crystal; symmetry; case; theory; remark; result
(001) tetragonal CrCu8 surface; No. 139; thickness t = 5.4 Å; DFT-HSE06; -; computed VBM–CBM gap 0.0 eV
hexagonal Zr3TiWSi3; No. 188; substitutional scandium on the titanium site (ScTi), site fraction 1/4; DFT-r2SCAN; -; substitution energy E_sub 0.4 eV
tetragonal HfPtPd2; No. 123; neutral hafnium on the platinum site (HfPt), relative to the pure elements, supercell of 32 atoms; optPBE-vdW; doubtful: it includes the strain energy of another functional's geometry; E_f 2.9 eV
(10-10) trigonal CoNi2Ga6 surface; No. 164; thickness t = 3.5 Å; DFT-r2SCAN; -; E_vac − EF 4.2 eV
orthorhombic HfTa2C2; No. 71; -; r²SCAN+SOC; -; average DOS within approximately ±0.4 eV of the Fermi level 0.289 states/eV per atom
Ru2PtAl3; P4/mmm; (101) surface, 5.7 Å film; DFT-HSE06; -; computed VBM–CBM gap 0.0 eV
triclinic Nb4Ru; No. 2; neutral hydrogen at an interstitial site (H_i), Ru-rich limit, 35-atom supercell; r²SCAN+SOC; doubtful: it includes the strain energy of another functional's geometry; E_f -0.1 eV
Sr2AlNbO6; I4/m; As substituting for O (site 1 of 2), 1 in 24; DFT-HSE06; doubtful: it includes the strain energy of another functional's geometry; substitution energy E_sub 9.4 eV
monoclinic Ga4Al2PAs5; No. 6; neutral gallium vacancy (VGa) (site 2 of 4), 24-atom host supercell; TASK; doubtful; "net spin magnetization integrated over the cell 0.184 Bohr magnetons; maximum local spin moment 0.037 Bohr magnetons"
tetragonal TiVN; No. 129; -; PBEsol+DMFT; -; "highest long-lived on-site d-electron moment in the paramagnetic (PM) phase 0.150 Bohr magnetons; max. d-shell μ_inst 1.853 Bohr magnetons; mass enhancement m*/m 1.252"
rhombohedral SbInO3; No. 161; -; DFT-PBEsol; -; ΔHf -1.5 eV/atom
Ti2PtAl3; P63/mmc; -; DFT-PBEsol; -; average volume per atom 15 Å³/atom
(001) monoclinic Ca5Pd2 surface; No. 15; thickness t = 11.3 Å; r²SCAN+D3(BJ)-ATM; -; surface energy γ 0.9 J/m²
Ta3NbCo8; P-4m2; Mo substituting for Ta (next to 12 Co and 4 Ta), 1 in 6; MS-B86bl; doubtful: it includes the strain energy of another functional's geometry; substitution energy E_sub 0.5 eV
(110) orthorhombic ScCuSnS3 surface; No. 36; thickness t = 10.8 Å; DFT-r2SCAN; -; surface energy γ 0.4 J/m²
(110) tetragonal SrMoF6 surface; No. 87; thickness t = 8.7 Å; SevenNet-0 (machine-learned potential); -; surface energy γ 0.3 J/m²